Computed values

Formula	Symmetry	System	Theory	Formation enthalpy [eV atom⁻¹]	measured
SbB3O6	C2	-	r2SCAN+rVV10	-2.3	-
Ba2CuWO6	C2/c	-	r2SCAN	-2.5	-
CdMnSe2	I-42d	-	r2SCAN+rVV10	-0.8	-
HfTaN2	P63/mmc	-	r2SCAN	-1.5	-
CdGa2S4	P-42c	-	r2SCAN	-0.8	-
Na4Al3Ti3O12Cl	P-43n	-	r2SCAN	-2.9	-
LiEuYF6	P312	-	r2SCAN	-4.0	-
CdGeN2 (cadmium germanium nitride)	Pna21	-	r2SCAN+D4	-0.2	-
SrSO4 (strontium sulphate)	P21/m	-	PBE	-2.2	SrSO4 (Pnma): formation enthalpy = -1449.8 kJ/mol (298 K, precipitated)
Fe2V4O13 (iron tetrapolyvanadate)	C2/m	-	r2SCAN+U	-2.1	-
Lu3Ta2O9(OH)	Cc	-	r2SCANh	-3.3	-
K2VBr4	Pbam	-	PBE	-1.3	-
NaMn2Pd4O12	P2/m	-	r2SCAN+U	-1.1	-
Cr3B	I-4	-	PBE	-0.2	-
imiterite (Ag2HgS2)	P21/c	no spin	r2SCAN	-0.2	-
Tl2HfS3	C2/m	-	r2SCAN	-1.1	-
TmIn3	Pm-3m	-	PBE	-0.4	-
Ni2In-type MnCoSi	P63/mmc	-	r2SCAN+rVV10	-0.4	-
Ag2CuTaSe4	P-42m	-	r2SCAN+rVV10	-0.5	-
wolframite-type MnReO4	P2/c	-	r2SCAN+U	-1.9	-
TmOI (thulium oxide iodide)	P4/nmm	-	vdW-DF-cx	-2.9	-
Li2La2V3O10	I4/mmm	-	r2SCAN+U	-2.9	-
TmWIr8	P4/m	-	r2SCAN	-0.3	-
BiO(PO4)	C2/c	-	r2SCAN	-1.6	-